First-principles data

With r2SCAN, we obtain for the (001) surface of Ca2PtRhO6 [C2/m] (ending in O over Pt, from the bulk band edges) an electron affinity of 5.84 eV.